Ga₃AgY₄ (C2/m) by r²SCAN → formation energy -0.63 eV/atom
GaCuSi₂ (I4/mmm) by r²SCAN → formation energy 0.17 eV/atom
AlMo5O9 (P-3) by r2SCAN+U → formation energy -2.14 eV/atom
Sr3MnSbF5 (P63mc) by r2SCAN+U → formation energy -3.25 eV/atom
Ti2MoN4 (Pmma) by r²SCAN → formation energy -1.26 eV/atom
GeB₂Se₅ (Pbcn) by r2SCAN+rVV10 → formation energy -0.19 eV/atom
Ag₂CoSO₄F₃ (P1) by r²SCAN → formation energy -1.39 eV/atom
HgBrF₂ (P2₁/c) by r²SCAN → formation energy -1.11 eV/atom
CuY₂O₄ (I4/mmm) by r²SCAN → formation energy -2.95 eV/atom
NiGaSbS4 (Pmc21) by r2SCAN+rVV10 → formation energy -0.41 eV/atom
CrPoAt (P2₁/m) by r2SCAN+rVV10 → formation energy -0.30 eV/atom
CaPt3P2F2 (P1) by r²SCAN → formation energy -1.55 eV/atom
Sn₃Al₂N₄ (P3m1) by r2SCAN+rVV10 → formation energy -0.70 eV/atom
copper oxoselenite (Cc) by r2SCAN+U → formation energy -0.80 eV/atom
V₂TaC₂ (C2/m) by r²SCAN → formation energy -0.63 eV/atom
AlMoO3(PO4) (P21) by r2SCAN+rVV10 → formation energy -2.50 eV/atom
Mn₂GeSe₅ (P3m1) by r2SCAN+rVV10 → formation energy -0.56 eV/atom
Ba3B19O7 (C2) by r²SCAN → formation energy -1.38 eV/atom
CrInZn₂S₅ (Pc) by r2SCAN+rVV10 → formation energy -0.91 eV/atom
SnLu₆Sr₆Rb₈Te₇O₄₂ (R-3) by r²SCAN → formation energy -2.36 eV/atom
In₂MnZnCu₂O₆ (Pm) by r2SCAN+U → formation energy -1.56 eV/atom
Zn₂S₃ (Pmn2₁) by r2SCAN+rVV10 → formation energy -0.76 eV/atom
Al₂FeY (Cmcm) by r²SCAN → formation energy -0.33 eV/atom
Ni₉Ge (P4/mmm) by r²SCAN → formation energy -0.09 eV/atom
Nb₄HfN₃ (I4/mmm) by GGA-PBEsol → formation energy -1.14 eV/atom
ScSbF₆ (P1) by r2SCAN+rVV10 → formation energy -3.38 eV/atom
ZnAu2GeS4 (I-4) by r²SCAN → formation energy -0.29 eV/atom
Ir₂BiO₇ (Pca2₁) by r2SCAN+rVV10 → formation energy -0.92 eV/atom
MnMgO₂ (R-3m) by r²SCAN → formation energy -2.40 eV/atom
InTlCs₂S₄ (I-4) by HSE → formation energy -0.87 eV/atom
B5C2 (Pnma) by r²SCAN → formation energy -0.04 eV/atom
SrGa2GeSiO8 (P21/c) by r²SCAN → formation energy -2.50 eV/atom